[GGA-PBEsol] hexagonal NaBa₃N (sodium barium nitride) (space group P6₃/mmc): cell volume per atom = 41.2 Å3/atom
[MACE-MPA-0 (machine-learned potential)] monoclinic Si₂GeN₄ (space group P2₁/m), oxygen substitutional on nitrogen (site 4 of 4), 1 of 16 replaced: ΔE_sub = -1.98 eV
[GGA-PBEsol] BiSbTe3, sheet: lattice parameter a = 4.278 angstrom, lattice parameter b = 7.425 angstrom, z_max − z_min of the atomic positions = 7.465 angstrom
[r2SCAN meta-GGA] monoclinic Al₆P₂As₃Sb (space group Cm): hole effective mass (harmonic mean over directions) = 0.355 m₀
[GGA-PBEsol] rhombohedral Na₂TaNbO₆ (sodium tantalum niobium oxide) (space group R3): crystal density = 5.808 g/cc, ⟨d_NN⟩ = 2.020 angstrom, lattice parameter a = 5.492 angstrom, c lattice constant = 13.65 angstrom, Na–neighbour distance averaged over the 6 closest atoms = 2.505 angstrom
[GGA-PBEsol] trigonal Ba₃NiTa₂O₉ (barium nickel tantalum oxide) (space group P3̄m1), neutral oxygen vacancy (next to 2 Ta), 30-atom simulation cell (remark: doubtful: the moment doesn't fit the electron count, so bands are partly filled on this k-mesh): net spin magnetic moment per cell = 3.444 Bohr magnetons, highest spin magnetic moment among all atomic sites = 1.422 Bohr magnetons
[GGA-PBEsol] MgZnAl4O8 (space group F-43m), neutral Zn-on-Al antisite, 28-atom cell (remark: doubtful: the moment doesn't fit the electron count, so bands are partly filled on this k-mesh): net spin magnetic moment per cell = 0.874 Bohr magnetons, highest spin magnetic moment among all atomic sites = 0.123 Bohr magnetons
[GGA-PBEsol] YAuTi2O6 (space group Pmn21): lattice parameter a = 7.310 angstrom, lattice parameter b = 5.967 angstrom, c lattice constant = 5.370 angstrom, crystal density = 6.771 g/cc, ⟨d_NN⟩ = 1.942 angstrom, Au–neighbour distance averaged over the 3 closest atoms = 2.225 angstrom
[GGA-PBEsol] tetragonal Sr₂MnO₄ (strontium manganese oxide) (space group I4/mmm): highest spin magnetic moment among all atomic sites = 2.529 Bohr magnetons [experiment: ordered moment 2.42 μB (K2NiF4 type, for Mn, along c, neutron diffraction)]
[HSE06 hybrid DFT] rock-salt RbBr (space group Fm-3m), neutral Rb interstitial, 32-atom cell: calculated maximum bandgap in the neighbourhood of the Fermi energy = 5.277 eV, calculated HOMO-LUMO gap = 0.000 eV, highest spin magnetic moment among all atomic sites = 0.006 Bohr magnetons [experiment: undoped RbBr (rock salt, Fm-3m): band gap 7.2 eV (mostly low-temperature values)]
[GGA-PBEsol] tetragonal HfNbTi₂O₈ (hafnium niobium titanium oxide) (space group P422): highest spin magnetic moment among all atomic sites = 0.397 Bohr magnetons
[GGA-PBE] PdAuSn8 (space group C222), (010) surface, 11.7 Å film: work function φ = 4.01 eV
[PET-OMat-S (machine-learned potential)] δ′-NbN (space group P63/mmc), (10-10) surface, 10.3 Å film: surface formation energy = 1.77 J m-2
[PBE+D3(BJ)] rhombohedral WSTe (space group R3m): cell volume per atom = 20.3 Å3/atom
[GGA-PBE] (112̄0)-oriented rhombohedral ordered ZnS₀.₂Se₀.₈ surface (space group R3m), film 8.0 angstroms in thickness: electron affinity (EA) = 3.85 eV
[SevenNet-l3i5 (machine-learned potential)] tetragonal Mo-Cu-Ni-Al compound Mo₂CuNiAl₈ (space group P4/mmm): cell volume per atom = 17.5 Å3/atom